When an O vacancy near the monoclinic-ZrO2(001)/amorphous-SiO2 interface (3.5 Å into the amorphous SiO2 from interface 2, at a site bonded to 2 Si) is calculated with HISS (remark: one site in one model; a metastable level in HSE06; the same calculation in HSE06 missed its lab check), the (+1/0) charge transition level above the VBM of monoclinic ZrO2 is 1.70 eV.